Relaxed structures from a DFT study of Mo(N(CH3)2)4 adsorbed on Mo(110) precovered with 14.3 Al per nm²

They can include metastable forms and reference structures, such as a clean host or a free molecule. Learned potentials proposed many of the starting structures, and made any amorphous part.

A slab (Al25C8H24Mo101N4, net moment 0.5 μB), relaxed in rev-vdW-DF2 with the first 50 atoms held:
162
Lattice="13.6343 0 0 -4.5448 12.8545 0 0 0 30" pbc="T T F"
Mo 0 0 6
Mo 2.727 0 6
Mo 5.454 0 6
Mo 8.181 0 6
Mo 10.907 0 6
Mo -0.909 2.571 6
Mo 1.818 2.571 6
Mo 4.545 2.571 6
Mo 7.272 2.571 6
Mo 9.998 2.571 6
Mo -1.818 5.142 6
Mo 0.909 5.142 6
Mo 3.636 5.142 6
Mo 6.363 5.142 6
Mo 9.089 5.142 6
Mo -2.727 7.713 6
Mo 0 7.713 6
Mo 2.727 7.713 6
Mo 5.454 7.713 6
Mo 8.181 7.713 6
Mo -3.636 10.284 6
Mo -0.909 10.284 6
Mo 1.818 10.284 6
Mo 4.545 10.284 6
Mo 7.272 10.284 6
Mo 0.909 1.286 8.226
Mo 3.636 1.286 8.226
Mo 6.363 1.286 8.226
Mo 9.089 1.286 8.226
Mo 11.816 1.286 8.226
Mo 0 3.856 8.226
Mo 2.727 3.856 8.226
Mo 5.454 3.856 8.226
Mo 8.181 3.856 8.226
Mo 10.907 3.856 8.226
Mo -0.909 6.427 8.226
Mo 1.818 6.427 8.226
Mo 4.545 6.427 8.226
Mo 7.272 6.427 8.226
Mo 9.999 6.427 8.226
Mo -1.818 8.998 8.226
Mo 0.909 8.998 8.226
Mo 3.636 8.998 8.226
Mo 6.363 8.998 8.226
Mo 9.089 8.998 8.226
Mo -2.727 11.569 8.226
Mo 0 11.569 8.226
Mo 2.727 11.569 8.226
Mo 5.454 11.569 8.226
Mo 8.181 11.569 8.226
Mo 2.723 0.002 10.445
Mo 5.449 0.002 10.444
Mo 8.176 0.002 10.443
Mo 10.904 0.002 10.442
Mo 13.631 0.001 10.444
Mo -0.912 2.575 10.442
Mo 1.814 2.575 10.444
Mo 4.541 2.575 10.445
Mo 7.266 2.576 10.443
Mo 9.994 2.575 10.441
Mo 0.905 5.144 10.446
Mo 3.632 5.144 10.447
Mo 6.359 5.144 10.447
Mo 9.085 5.145 10.445
Mo 11.813 5.145 10.446
Mo -0.005 7.716 10.444
Mo 2.722 7.715 10.444
Mo 5.449 7.715 10.444
Mo 8.176 7.716 10.443
Mo 10.904 7.716 10.444
Mo -0.913 10.287 10.446
Mo 1.814 10.287 10.445
Mo 4.541 10.286 10.444
Mo 7.268 10.287 10.444
Mo 9.995 10.287 10.445
Mo 9.08 1.291 12.64
Mo 11.81 1.287 12.646
Mo 0.902 1.289 12.652
Mo 3.628 1.289 12.652
Mo 6.354 1.287 12.653
Mo -0.003 3.861 12.659
Mo 2.724 3.86 12.659
Mo 5.452 3.859 12.662
Mo 8.178 3.861 12.659
Mo 10.907 3.864 12.654
Mo -0.915 6.43 12.658
Mo 1.813 6.432 12.655
Mo 4.54 6.43 12.656
Mo 7.267 6.43 12.657
Mo 9.993 6.433 12.654
Mo -1.826 9.002 12.656
Mo 0.902 9.003 12.654
Mo 3.627 9 12.653
Mo 6.355 9.001 12.652
Mo 9.081 9.002 12.654
Mo -2.73 11.573 12.66
Mo -0.004 11.573 12.659
Mo 2.724 11.571 12.66
Mo 5.454 11.574 12.656
Mo 8.178 11.573 12.659
Al 10.382 2.275 14.848
Al -0.525 2.276 14.877
Al 2.204 2.281 14.881
Al 4.93 2.271 14.884
Al 7.655 2.28 14.879
Al -1.401 4.854 14.9
Al 1.325 4.863 14.891
Al 4.053 4.854 14.894
Al 6.782 4.862 14.897
Al 9.511 4.865 14.889
Al -2.322 7.422 14.888
Al 0.407 7.433 14.883
Al 3.135 7.422 14.887
Al 5.861 7.431 14.886
Al 8.587 7.43 14.887
Al -3.249 9.99 14.888
Al -0.518 9.998 14.884
Al 2.208 9.985 14.889
Al 4.931 9.997 14.873
Al 7.656 9.992 14.882
Al -4.121 12.575 14.891
Al -1.395 12.58 14.894
Al 1.335 12.569 14.896
Al 4.067 12.594 14.873
Al 6.789 12.579 14.899
H 13.264 0.695 17.923
H 10.617 2.135 17.915
H 7.884 11.176 17.927
H 4.916 11.711 17.923
H 9.024 2.923 18.087
H 3.184 12.106 18.094
C 10.017 2.793 18.56
H 10.507 3.785 18.587
H 3.789 10.506 18.607
C 4.037 11.584 18.571
C 13.009 0.738 18.999
C 7.657 11.306 19.003
H 12.753 1.778 19.247
H 6.805 10.657 19.252
N 7.341 12.704 19.286
H 0.276 0.447 19.571
H 8.542 10.969 19.576
N 9.907 2.234 19.905
N 4.304 12.098 19.911
Mo 10.349 0.396 20.312
H 8.06 3.195 20.349
H 2.267 12.525 20.354
C 9.072 3.058 20.774
C 3.137 11.994 20.782
H 9.519 4.062 20.897
H 2.849 10.934 20.912
H 8.976 2.598 21.767
H 3.355 12.417 21.773
N 10.731 0.265 22.215
H 11.534 2.211 22.358
H 5.581 11.103 22.365
C 11.486 1.28 22.94
C 6.133 11.856 22.943
H 12.521 0.948 23.151
H 7.145 11.462 23.154
H 11.005 1.503 23.911
H 5.62 11.99 23.915

A slab (Al25C8H24Mo101N4, net moment 0.5 μB), relaxed in rev-vdW-DF2 with the first 50 atoms held:
162
Lattice="13.6343 0 0 -4.5448 12.8545 0 0 0 30" pbc="T T F"
Mo 0 0 6
Mo 2.727 0 6
Mo 5.454 0 6
Mo 8.181 0 6
Mo 10.907 0 6
Mo -0.909 2.571 6
Mo 1.818 2.571 6
Mo 4.545 2.571 6
Mo 7.272 2.571 6
Mo 9.998 2.571 6
Mo -1.818 5.142 6
Mo 0.909 5.142 6
Mo 3.636 5.142 6
Mo 6.363 5.142 6
Mo 9.089 5.142 6
Mo -2.727 7.713 6
Mo 0 7.713 6
Mo 2.727 7.713 6
Mo 5.454 7.713 6
Mo 8.181 7.713 6
Mo -3.636 10.284 6
Mo -0.909 10.284 6
Mo 1.818 10.284 6
Mo 4.545 10.284 6
Mo 7.272 10.284 6
Mo 0.909 1.286 8.226
Mo 3.636 1.286 8.226
Mo 6.363 1.286 8.226
Mo 9.089 1.286 8.226
Mo 11.816 1.286 8.226
Mo 0 3.856 8.226
Mo 2.727 3.856 8.226
Mo 5.454 3.856 8.226
Mo 8.181 3.856 8.226
Mo 10.907 3.856 8.226
Mo -0.909 6.427 8.226
Mo 1.818 6.427 8.226
Mo 4.545 6.427 8.226
Mo 7.272 6.427 8.226
Mo 9.999 6.427 8.226
Mo -1.818 8.998 8.226
Mo 0.909 8.998 8.226
Mo 3.636 8.998 8.226
Mo 6.363 8.998 8.226
Mo 9.089 8.998 8.226
Mo -2.727 11.569 8.226
Mo 0 11.569 8.226
Mo 2.727 11.569 8.226
Mo 5.454 11.569 8.226
Mo 8.181 11.569 8.226
Mo 2.723 0.004 10.444
Mo 5.448 0.004 10.442
Mo 8.177 0.005 10.44
Mo 10.904 0.004 10.444
Mo 13.63 0.004 10.443
Mo 1.815 2.574 10.447
Mo 4.54 2.574 10.446
Mo 7.268 2.575 10.445
Mo 9.995 2.574 10.447
Mo 12.721 2.574 10.445
Mo 0.905 5.144 10.445
Mo 3.631 5.144 10.444
Mo 6.359 5.145 10.443
Mo 9.085 5.144 10.445
Mo 11.811 5.144 10.443
Mo -0.003 7.716 10.445
Mo 2.723 7.716 10.444
Mo 5.451 7.716 10.443
Mo 8.178 7.716 10.446
Mo 10.903 7.716 10.444
Mo -0.912 10.285 10.447
Mo 1.813 10.284 10.444
Mo 4.542 10.286 10.443
Mo 7.269 10.285 10.446
Mo 9.994 10.285 10.445
Mo 6.36 1.296 12.65
Mo -0.919 6.431 12.648
Mo 4.535 6.433 12.647
Mo -2.735 11.574 12.649
Mo 2.718 11.573 12.64
Mo 5.448 11.571 12.649
Mo 0.905 1.291 12.655
Mo 3.634 1.286 12.663
Mo 9.086 1.291 12.656
Mo 11.812 1.29 12.658
Mo -0.003 3.861 12.655
Mo 2.725 3.856 12.664
Mo 5.449 3.864 12.654
Mo 8.177 3.86 12.661
Mo 10.903 3.86 12.659
Mo 1.809 6.425 12.654
Mo 7.263 6.43 12.654
Mo 9.989 6.431 12.652
Mo -1.818 9.004 12.66
Mo 0.91 8.998 12.667
Mo 3.634 9.005 12.655
Mo 6.362 9.002 12.661
Mo 9.088 9.002 12.663
Mo -0.008 11.567 12.653
Mo 8.174 11.572 12.654
Al 1.299 12.588 14.85
Al -0.501 2.295 14.884
Al 2.226 2.261 14.899
Al 4.954 2.311 14.885
Al 7.679 2.272 14.898
Al 10.405 2.284 14.894
Al 1.328 4.839 14.899
Al 6.779 4.85 14.894
Al -1.398 4.872 14.883
Al 4.053 4.886 14.887
Al 9.508 4.861 14.892
Al -2.347 7.428 14.875
Al 0.376 7.392 14.884
Al 3.103 7.44 14.864
Al 5.833 7.408 14.881
Al 8.561 7.419 14.883
Al -3.203 10.018 14.892
Al -0.473 9.984 14.908
Al 2.257 10.035 14.894
Al 4.974 9.997 14.89
Al 7.699 10.008 14.9
Al -1.428 12.535 14.888
Al -4.153 12.573 14.877
Al 4.019 12.553 14.86
Al 6.752 12.564 14.879
H 1.672 8.262 17.86
H 4.188 8.369 17.868
H 1.064 11.232 17.895
H 4.542 11.38 17.908
H 5.339 0.131 18.095
H 9.227 0.292 18.123
H -0.474 11.825 18.581
C 0.62 11.992 18.554
H 6.03 12.077 18.605
C 4.927 12.165 18.575
C 1.704 8.512 18.938
C 4.127 8.613 18.946
H 0.784 9.061 19.186
H 4.997 9.235 19.203
N 2.883 9.323 19.233
H 1.716 7.561 19.504
H 4.189 7.663 19.51
N 1.189 11.909 19.896
N 4.361 12.03 19.914
Mo 2.813 10.933 20.288
H 5.374 1.097 20.375
H 9.109 1.236 20.408
C 5.201 0.084 20.783
C 9.356 0.236 20.81
H 10.454 0.191 20.937
H -0.436 12.812 20.905
H 5.669 0.02 21.775
H 8.89 0.13 21.8
N 2.817 10.488 22.181
H 0.719 10.3 22.31
H 4.921 10.456 22.337
C 1.619 10.05 22.888
C 4.035 10.139 22.904
H 1.625 8.957 23.067
H 4.106 9.049 23.084
H 1.546 10.547 23.874
H 4.058 10.64 23.891

A slab (Al25C8H24Mo101N4, net moment 0.5 μB), relaxed in rev-vdW-DF2 with the first 50 atoms held:
162
Lattice="13.6343 0 0 -4.5448 12.8545 0 0 0 30" pbc="T T F"
Mo 0 0 6
Mo 2.727 0 6
Mo 5.454 0 6
Mo 8.181 0 6
Mo 10.907 0 6
Mo -0.909 2.571 6
Mo 1.818 2.571 6
Mo 4.545 2.571 6
Mo 7.272 2.571 6
Mo 9.998 2.571 6
Mo -1.818 5.142 6
Mo 0.909 5.142 6
Mo 3.636 5.142 6
Mo 6.363 5.142 6
Mo 9.089 5.142 6
Mo -2.727 7.713 6
Mo 0 7.713 6
Mo 2.727 7.713 6
Mo 5.454 7.713 6
Mo 8.181 7.713 6
Mo -3.636 10.284 6
Mo -0.909 10.284 6
Mo 1.818 10.284 6
Mo 4.545 10.284 6
Mo 7.272 10.284 6
Mo 0.909 1.286 8.226
Mo 3.636 1.286 8.226
Mo 6.363 1.286 8.226
Mo 9.089 1.286 8.226
Mo 11.816 1.286 8.226
Mo 0 3.856 8.226
Mo 2.727 3.856 8.226
Mo 5.454 3.856 8.226
Mo 8.181 3.856 8.226
Mo 10.907 3.856 8.226
Mo -0.909 6.427 8.226
Mo 1.818 6.427 8.226
Mo 4.545 6.427 8.226
Mo 7.272 6.427 8.226
Mo 9.999 6.427 8.226
Mo -1.818 8.998 8.226
Mo 0.909 8.998 8.226
Mo 3.636 8.998 8.226
Mo 6.363 8.998 8.226
Mo 9.089 8.998 8.226
Mo -2.727 11.569 8.226
Mo 0 11.569 8.226
Mo 2.727 11.569 8.226
Mo 5.454 11.569 8.226
Mo 8.181 11.569 8.226
Mo 2.724 0.004 10.444
Mo 5.451 0.003 10.448
Mo 8.175 0.003 10.444
Mo 10.905 0.004 10.445
Mo 13.63 0.002 10.446
Mo 1.814 2.574 10.443
Mo 4.541 2.573 10.446
Mo 7.266 2.573 10.443
Mo 9.995 2.574 10.444
Mo 12.72 2.573 10.445
Mo 0.905 5.146 10.443
Mo 3.633 5.145 10.447
Mo 6.358 5.144 10.444
Mo 9.087 5.146 10.445
Mo 11.812 5.145 10.446
Mo -0.004 7.715 10.444
Mo 2.723 7.714 10.447
Mo 5.449 7.713 10.443
Mo 8.179 7.714 10.445
Mo 10.903 7.714 10.446
Mo -0.913 10.288 10.442
Mo 1.813 10.287 10.444
Mo 4.538 10.286 10.439
Mo 7.269 10.287 10.441
Mo 9.994 10.286 10.443
Mo -0.009 3.863 12.649
Mo 8.172 3.862 12.649
Mo -1.826 9.005 12.65
Mo 6.353 9.002 12.637
Mo 5.449 11.579 12.642
Mo 0.905 1.293 12.655
Mo 3.634 1.289 12.658
Mo 6.361 1.286 12.663
Mo 9.086 1.293 12.652
Mo 11.815 1.284 12.666
Mo 2.719 3.859 12.652
Mo 5.446 3.856 12.656
Mo 10.901 3.856 12.658
Mo -0.912 6.434 12.658
Mo 1.816 6.432 12.662
Mo 4.543 6.428 12.665
Mo 7.27 6.434 12.657
Mo 9.997 6.428 12.666
Mo 0.9 9.001 12.653
Mo 3.625 8.996 12.65
Mo 9.083 8.995 12.656
Mo -2.733 11.578 12.651
Mo -0.005 11.572 12.657
Mo 2.722 11.569 12.658
Mo 8.176 11.569 12.661
Al 4.936 10.022 14.838
Al -0.488 2.317 14.887
Al 2.238 2.284 14.889
Al 4.966 2.277 14.897
Al 7.695 2.312 14.886
Al 10.419 2.258 14.9
Al 1.292 4.842 14.878
Al 4.019 4.833 14.888
Al 9.473 4.815 14.891
Al -1.435 4.871 14.875
Al 6.747 4.87 14.872
Al 0.427 7.43 14.896
Al 3.156 7.423 14.905
Al 8.606 7.403 14.91
Al -2.302 7.461 14.891
Al 5.884 7.462 14.884
Al -3.245 10.022 14.867
Al -0.517 9.987 14.883
Al 2.21 9.977 14.888
Al 7.653 9.954 14.874
Al 6.759 12.526 14.901
Al -4.145 12.596 14.883
Al -1.417 12.56 14.888
Al 1.313 12.553 14.897
Al 4.039 12.591 14.871
H 9.211 0.556 17.904
H 11.671 1.089 17.916
H 4.816 10.389 17.906
H 8.227 11.134 17.912
H 4.983 8.621 18.085
H 8.805 9.455 18.09
H 3.472 9.431 18.589
C 4.574 9.535 18.556
C 8.797 10.457 18.563
H -3.791 10.816 18.601
C 9.305 0.311 18.979
C 11.676 0.824 18.991
H 12.674 0.438 19.242
H 4.008 12.402 19.222
N 6.106 12.675 19.268
H 9.079 1.23 19.554
H 11.497 1.752 19.567
N 5.113 9.741 19.898
N 8.217 10.417 19.904
Mo 6.446 11.084 20.3
H 5.274 7.667 20.351
H 8.933 8.463 20.352
C 4.856 8.601 20.772
C 8.921 9.484 20.778
H 3.768 8.451 20.898
H 9.973 9.801 20.91
H 5.299 8.768 21.765
H 8.444 9.447 21.768
N 6.354 11.481 22.202
H 4.274 11.144 22.337
H 8.386 12.026 22.358
C 5.089 11.594 22.921
C 7.452 12.103 22.932
H 11.8 0.319 23.135
H 4.828 12.651 23.125
H 5.148 11.072 23.895
H 7.603 11.602 23.907

A slab (Al25C8H24Mo101N4, net moment 0.5 μB), relaxed in rev-vdW-DF2 with the first 50 atoms held:
162
Lattice="13.6343 0 0 -4.5448 12.8545 0 0 0 30" pbc="T T F"
Mo 0 0 6
Mo 2.727 0 6
Mo 5.454 0 6
Mo 8.181 0 6
Mo 10.907 0 6
Mo -0.909 2.571 6
Mo 1.818 2.571 6
Mo 4.545 2.571 6
Mo 7.272 2.571 6
Mo 9.998 2.571 6
Mo -1.818 5.142 6
Mo 0.909 5.142 6
Mo 3.636 5.142 6
Mo 6.363 5.142 6
Mo 9.089 5.142 6
Mo -2.727 7.713 6
Mo 0 7.713 6
Mo 2.727 7.713 6
Mo 5.454 7.713 6
Mo 8.181 7.713 6
Mo -3.636 10.284 6
Mo -0.909 10.284 6
Mo 1.818 10.284 6
Mo 4.545 10.284 6
Mo 7.272 10.284 6
Mo 0.909 1.286 8.226
Mo 3.636 1.286 8.226
Mo 6.363 1.286 8.226
Mo 9.089 1.286 8.226
Mo 11.816 1.286 8.226
Mo 0 3.856 8.226
Mo 2.727 3.856 8.226
Mo 5.454 3.856 8.226
Mo 8.181 3.856 8.226
Mo 10.907 3.856 8.226
Mo -0.909 6.427 8.226
Mo 1.818 6.427 8.226
Mo 4.545 6.427 8.226
Mo 7.272 6.427 8.226
Mo 9.999 6.427 8.226
Mo -1.818 8.998 8.226
Mo 0.909 8.998 8.226
Mo 3.636 8.998 8.226
Mo 6.363 8.998 8.226
Mo 9.089 8.998 8.226
Mo -2.727 11.569 8.226
Mo 0 11.569 8.226
Mo 2.727 11.569 8.226
Mo 5.454 11.569 8.226
Mo 8.181 11.569 8.226
Mo 2.723 0.003 10.446
Mo 5.449 0.004 10.444
Mo 8.178 0.004 10.445
Mo 10.903 0.003 10.446
Mo 13.631 0.003 10.445
Mo 1.815 2.572 10.445
Mo 4.54 2.573 10.444
Mo 7.268 2.573 10.445
Mo 9.994 2.572 10.445
Mo 12.721 2.573 10.444
Mo 0.906 5.145 10.443
Mo 3.632 5.145 10.442
Mo 6.359 5.145 10.444
Mo 9.084 5.145 10.444
Mo 11.812 5.145 10.442
Mo -0.004 7.715 10.445
Mo 2.723 7.715 10.443
Mo 5.451 7.715 10.445
Mo 8.176 7.715 10.445
Mo 10.903 7.716 10.444
Mo -0.913 10.286 10.445
Mo 1.813 10.287 10.442
Mo 4.542 10.287 10.444
Mo 7.267 10.286 10.445
Mo 9.994 10.287 10.444
Mo 10.897 3.859 12.648
Mo 3.633 9.004 12.649
Mo 2.721 11.578 12.648
Mo 0.906 1.289 12.661
Mo 3.633 1.289 12.662
Mo 6.358 1.293 12.656
Mo 9.087 1.287 12.663
Mo 11.814 1.291 12.658
Mo -0.008 3.857 12.651
Mo 2.72 3.859 12.654
Mo 5.445 3.862 12.652
Mo 8.173 3.858 12.656
Mo -0.912 6.43 12.655
Mo 1.812 6.431 12.655
Mo 4.54 6.433 12.653
Mo 7.267 6.429 12.661
Mo 9.993 6.431 12.654
Mo -1.822 9.001 12.655
Mo 0.904 8.999 12.654
Mo 6.358 8.999 12.66
Mo 9.084 9.002 12.653
Mo -2.732 11.573 12.655
Mo -0.005 11.573 12.655
Mo 5.448 11.57 12.659
Mo 8.175 11.573 12.654
Al -0.489 2.285 14.896
Al 2.235 2.288 14.897
Al 4.963 2.304 14.889
Al 7.69 2.273 14.897
Al 10.42 2.304 14.889
Al -1.428 4.843 14.87
Al 1.299 4.85 14.873
Al 6.756 4.836 14.888
Al 4.029 4.865 14.88
Al 9.483 4.863 14.88
Al -2.32 7.419 14.883
Al 0.405 7.423 14.899
Al 3.132 7.44 14.874
Al 5.859 7.412 14.895
Al 8.59 7.44 14.888
Al -3.229 9.991 14.881
Al -0.497 9.996 14.882
Al 2.227 10.018 14.863
Al 4.952 9.981 14.896
Al 7.68 10.009 14.886
Al 4.03 12.545 14.892
Al -4.147 12.558 14.887
Al -1.422 12.56 14.889
Al 1.305 12.579 14.881
Al 6.759 12.577 14.88
H 1.475 5.288 17.868
H -1.045 5.35 17.852
H 2.006 8.273 17.913
H -1.435 8.372 17.905
H 2.256 10.026 18.132
H -1.611 10.132 18.136
H 3.539 8.876 18.604
H -2.946 9.033 18.588
C 2.443 9.03 18.58
C -1.845 9.142 18.574
C 1.426 5.53 18.948
C -0.999 5.59 18.933
H 2.334 6.093 19.21
H -1.881 6.197 19.183
N 0.231 6.318 19.234
H -1.05 4.636 19.491
H 1.423 4.575 19.506
N 1.878 8.926 19.922
N -1.295 9.002 19.92
Mo 0.266 7.925 20.298
H 2.215 10.967 20.424
H -1.537 11.054 20.433
C -1.774 10.046 20.821
C 2.4 9.95 20.82
H 3.493 9.835 20.941
H -2.873 9.983 20.932
H -1.319 9.936 21.816
H 1.932 9.87 21.812
N 0.251 7.464 22.188
H 2.351 7.313 22.338
H -1.854 7.391 22.32
C 1.449 7.04 22.904
C -0.968 7.087 22.893
H 1.46 5.946 23.071
H -1.021 5.994 23.062
H 1.502 7.528 23.895
H -1.012 7.578 23.884
